First-principles data

At the r²SCAN level, an O atom (bonded to 2 In, 1 Ga and 1 Zn at 1.86 to 2.54 Å) in amorphous In-Ga-Zn-O (In:Ga:Zn = 5:1:3) (undefected host, quenched structure no. 3) (remark: such values missed their lab check; a learned potential made the glass) shows a quadrupole coupling C_Q of ¹⁷O of 3.12 MHz and a field-gradient asymmetry η of 0.68.

At the LAK on r2SCAN geometries level, an O atom (bonded to 1 In and 2 Ga; 3.37 Å from the defect) at an O vacancy (charge +2; the missing O was bonded to 1 In, 1 Ga and 2 Zn; nearest metals Zn at 1.9 Å, In at 2.4 Å, Zn at 2.8 Å, Ga at 2.8 Å and Ga at 3.6 Å) in amorphous In-Ga-Zn oxide (In:Ga:Zn = 2:1:1) (remark: such values missed their lab check; a learned potential made the glass; includes a lasting rearrangement of the glass) shows a quadrupole coupling C_Q of ¹⁷O of 3.38 MHz.

According to r²SCAN, an O atom (neighbours Zn at 1.94 Å (which has 4 O), Zn at 1.96 Å (4 O), In at 2.00 Å (4 O); 3.72 Å from the defect) at an O vacancy (charge 0; the missing O was bonded to 1 In, 1 Ga and 1 Zn; nearest metals Zn at 1.7 Å, In at 1.7 Å, Ga at 2.8 Å, In at 3.1 Å and Ga at 3.3 Å) in amorphous InGaZnO4 of low density (5.24 g/cm³) (remark: such values missed their lab check; a learned potential made the glass) has a quadrupole coupling C_Q of ¹⁷O of -4.36 MHz and a field-gradient asymmetry η of 0.80.

According to r²SCAN, an O atom (bonded to 1 In and 2 Ga; 2.97 Å from the defect) at an O vacancy holding two H (charge +2; as one H on metal and a hydroxyl; the missing O was bonded to 1 In, 2 Ga and 1 Zn; nearest metals Ga at 1.7 Å, Ga at 2.2 Å, In at 2.4 Å, Zn at 2.5 Å and Zn at 3.6 Å) in amorphous In-Ga-Zn-O (In:Ga:Zn = 1:2:1) (remark: such values missed their lab check; a learned potential made the glass) has a quadrupole coupling C_Q of ¹⁷O of 6.11 MHz and a field-gradient asymmetry η of 0.10.

At the r²SCAN level, an O atom (bonded to 2 Ga and 1 Zn; 2.96 Å from the defect) at an O vacancy holding one H (charge +1; as H on metal; the missing O was bonded to 2 Ga and 1 Zn; nearest metals Ga at 1.8 Å, Zn at 2.0 Å, Ga at 2.5 Å, Zn at 3.1 Å and Ga at 3.3 Å) in amorphous Ga-Zn mixed oxide with a molar Ga-to-Zn ratio of 2:1 (remark: such values missed their lab check; a learned potential made the glass; the sign means little, as η is near 1) shows a quadrupole coupling C_Q of ¹⁷O of 4.94 MHz and a field-gradient asymmetry η of 0.96.

According to r²SCAN, an O atom (bonded to 4 Ga at 1.83 to 2.09 Å) in amorphous Ga2O3 (a-Ga2O3) (undefected host, quenched structure no. 3) (remark: such values missed their lab check; a learned potential made the glass) has a quadrupole coupling C_Q of ¹⁷O of -3.10 MHz and a field-gradient asymmetry η of 0.77.

At the LAK on r2SCAN geometries level, an O atom (bonded to 3 In and 1 Ga; to 2 In and 1 Ga without the defect; 2.49 Å from the defect) at interstitial H (charge -1; as H on metal; nearest metals Zn at 1.8 Å, In at 2.0 Å, In at 2.1 Å, Zn at 3.2 Å and In at 3.3 Å) in amorphous In-Ga-Zn oxide (In:Ga:Zn = 10:1:1) (remark: such values missed their lab check; a learned potential made the glass; usually not the lowest form at this charge) shows a quadrupole coupling C_Q of ¹⁷O of 2.02 MHz.

At the LAK on r2SCAN geometries level, an O atom (bonded to 3 In and 1 Ga at 1.86 to 2.55 Å) in amorphous In-Ga mixed oxide with a molar In-to-Ga ratio of 3:1 (undefected host, quenched structure no. 3) (remark: such values missed their lab check; a learned potential made the glass) shows a quadrupole coupling C_Q of ¹⁷O of -2.67 MHz.

According to HSE06 on r2SCAN geometries, an O atom (bonded to 3 In and 1 Zn; 3.57 Å from the defect) at interstitial H (charge +1; as a hydroxyl; nearest metals In at 2.6 Å, Zn at 2.6 Å, In at 2.7 Å, In at 3.1 Å and In at 3.2 Å) in amorphous In-Zn mixed oxide with a molar In-to-Zn ratio of 2:1 (remark: such values missed their lab check; a learned potential made the glass; includes a lasting rearrangement of the glass) has a quadrupole coupling C_Q of ¹⁷O of 2.79 MHz.

According to LAK on r2SCAN geometries, an O atom (bonded to 4 Zn; 3.65 Å from the defect) at an O vacancy holding one H (charge -1; as H on metal; the missing O was bonded to 1 Ga and 3 Zn; nearest metals Ga at 1.8 Å, Zn at 1.9 Å, Zn at 2.2 Å, Zn at 2.6 Å and Zn at 3.3 Å) in amorphous In-Ga-Zn-O (In:Ga:Zn = 1:3:6) (remark: such values missed their lab check; a learned potential made the glass; metals trap two of the electrons, and in HSE06 such forms are almost never as stable as charge +1) has a quadrupole coupling C_Q of ¹⁷O of 2.32 MHz.

According to HSE06 on r2SCAN geometries, an O atom (bonded to 1 In and 3 Zn; 3.66 Å from the defect) at interstitial H (charge +1; as a hydroxyl; nearest metals Zn at 2.4 Å, In at 2.5 Å, Zn at 2.6 Å, In at 2.6 Å and In at 2.7 Å) in amorphous In-Zn mixed oxide with a molar In-to-Zn ratio of 1:1 (remark: such values missed their lab check; a learned potential made the glass; the sign means little, as η is near 1) has a quadrupole coupling C_Q of ¹⁷O of -2.04 MHz.

At the r²SCAN level, an O atom (bonded to 4 Zn; 2.76 Å from the defect) at an O vacancy holding two H (charge 0; as two H on metals; the missing O was bonded to 2 Ga and 1 Zn; nearest metals Zn at 1.9 Å, Ga at 1.9 Å, Ga at 2.1 Å, Ga at 3.0 Å and Ga at 3.1 Å) in amorphous In-Ga-Zn-O (In:Ga:Zn = 1:1:4) (remark: such values missed their lab check; a learned potential made the glass; includes a lasting rearrangement of the glass) shows a quadrupole coupling C_Q of ¹⁷O of -1.96 MHz and a field-gradient asymmetry η of 0.48.

According to HSE06 on r2SCAN geometries, an O atom (bonded to 1 In, 1 Ga and 1 Zn; 3.50 Å from the defect) at interstitial H (charge -1; as a hydroxyl; nearest metals Ga at 2.4 Å, Zn at 2.6 Å, Zn at 2.6 Å, In at 2.8 Å and Ga at 2.9 Å) in amorphous In-Ga-Zn-O (In:Ga:Zn = 2:2:1) (remark: such values missed their lab check; a learned potential made the glass; it may ionize in a larger cell; metals trap two of the electrons, and in HSE06 such forms are almost never as stable as charge +1) has a quadrupole coupling C_Q of ¹⁷O of 5.33 MHz.

According to r²SCAN, an O atom (bonded to 2 In and 2 Zn at 1.89 to 2.26 Å) in amorphous In-Zn mixed oxide with a molar In-to-Zn ratio of 1:3 (undefected host, quenched structure no. 3) (remark: such values missed their lab check; a learned potential made the glass) has a quadrupole coupling C_Q of ¹⁷O of 2.25 MHz and a field-gradient asymmetry η of 0.30.

At the HSE06 on r2SCAN geometries level, an O atom (bonded to 2 In and 2 Ga; 2.88 Å from the defect) at interstitial H (charge -1; as H on metal; nearest metals Ga at 1.6 Å, Ga at 2.0 Å, Ga at 2.8 Å, In at 3.2 Å and In at 3.2 Å) in amorphous In-Ga mixed oxide with a molar In-to-Ga ratio of 1:1 (remark: such values missed their lab check; a learned potential made the glass; usually not the lowest form at this charge) shows a quadrupole coupling C_Q of ¹⁷O of 0.55 MHz.

At the LAK on r2SCAN geometries level, an O atom (bonded to 1 In and 2 Ga; 3.05 Å from the defect) at an O vacancy (charge +2; the missing O was bonded to 3 In and 1 Ga; nearest metals In at 2.1 Å, Ga at 2.1 Å, In at 2.4 Å, In at 2.7 Å and Ga at 3.1 Å) in amorphous In-Ga mixed oxide with a molar In-to-Ga ratio of 2:1 (remark: such values missed their lab check; a learned potential made the glass) shows a quadrupole coupling C_Q of ¹⁷O of 3.69 MHz.

At the LAK on r2SCAN geometries level, an O atom (bonded to 2 In and 1 Zn; to 3 In without the defect; 3.90 Å from the defect) at an O vacancy (charge +2; the missing O was bonded to 2 In and 1 Zn; nearest metals Zn at 2.0 Å, In at 2.3 Å, In at 2.6 Å, Ga at 3.2 Å and Zn at 3.3 Å) in amorphous In-Ga-Zn-O (In:Ga:Zn = 3:1:2) (remark: such values missed their lab check; a learned potential made the glass; the sign means little, as η is near 1) shows a quadrupole coupling C_Q of ¹⁷O of -3.73 MHz.

At the HSE06 on r2SCAN geometries level, an O atom (bonded to 3 In and 1 Ga; 3.33 Å from the defect) at an O vacancy holding one H (charge -1; as H on metal; the missing O was bonded to 2 In and 2 Ga; nearest metals In at 2.0 Å, In at 2.3 Å, Ga at 2.3 Å, Ga at 2.3 Å and In at 2.9 Å) in amorphous In-Ga-Zn-O (In:Ga:Zn = 3:2:1) (remark: such values missed their lab check; a learned potential made the glass; it may ionize in a larger cell; metals trap two of the electrons, and in HSE06 such forms are almost never as stable as charge +1) shows a quadrupole coupling C_Q of ¹⁷O of 1.39 MHz.

According to LAK on r2SCAN geometries, an O atom (bonded to 2 Ga and 1 Zn; 2.68 Å from the defect) at interstitial H (charge -1; as H on metal; nearest metals Ga at 1.8 Å, In at 1.8 Å, Zn at 2.5 Å, In at 2.8 Å and Ga at 2.8 Å) in amorphous In-Ga-Zn-O (In:Ga:Zn = 4:2:3) (remark: such values missed their lab check; a learned potential made the glass; usually not the lowest form at this charge) has a quadrupole coupling C_Q of ¹⁷O of 5.44 MHz.

At the r²SCAN level, an O atom (bonded to 4 In at 2.15 to 2.19 Å) in amorphous In2O3 (a-In2O3) (undefected host, quenched structure no. 1) (remark: such values missed their lab check; a learned potential made the glass) shows a quadrupole coupling C_Q of ¹⁷O of 2.32 MHz and a field-gradient asymmetry η of 0.43.

At the HSE06 on r2SCAN geometries level, an O atom (bonded to 3 In and 1 Ga; 3.90 Å from the defect) at interstitial H (charge +1; as a hydroxyl; nearest metals Ga at 2.3 Å, In at 2.5 Å, In at 2.5 Å, Ga at 2.7 Å and Ga at 2.9 Å) in amorphous In-Ga mixed oxide with a molar In-to-Ga ratio of 1:2 (remark: such values missed their lab check; a learned potential made the glass) shows a quadrupole coupling C_Q of ¹⁷O of -3.26 MHz.

According to LAK on r2SCAN geometries, an O atom (bonded to 2 Ga and 1 Zn; 2.94 Å from the defect) at interstitial H (charge -1; as a hydroxyl; nearest metals Ga at 2.3 Å, Ga at 2.4 Å, Ga at 2.5 Å, In at 2.5 Å and In at 2.8 Å) in amorphous In-Ga-Zn-O (In:Ga:Zn = 2:3:1) (remark: such values missed their lab check; a learned potential made the glass; it may ionize in a larger cell; metals trap two of the electrons, and in HSE06 such forms are almost never as stable as charge +1) has a quadrupole coupling C_Q of ¹⁷O of 3.86 MHz.

At the r²SCAN level, an O atom (bonded to 3 Zn; 3.82 Å from the defect) at interstitial H (charge -1; as a hydroxyl; nearest metals Zn at 2.4 Å, Zn at 2.4 Å, Zn at 2.6 Å, Zn at 2.6 Å and Zn at 2.7 Å) in amorphous Ga-Zn mixed oxide with a molar Ga-to-Zn ratio of 1:5 (remark: such values missed their lab check; a learned potential made the glass; metals trap two of the electrons, and in HSE06 such forms are almost never as stable as charge +1; includes a lasting rearrangement of the glass) shows a quadrupole coupling C_Q of ¹⁷O of 4.05 MHz and a field-gradient asymmetry η of 0.70.

At the HSE06 on r2SCAN geometries level, an O atom (bonded to 2 In and 2 Zn at 1.93 to 2.44 Å) in amorphous In-Ga-Zn-O (In:Ga:Zn = 5:1:6) (undefected host, quenched structure no. 3) (remark: such values missed their lab check; a learned potential made the glass) shows a quadrupole coupling C_Q of ¹⁷O of 2.63 MHz.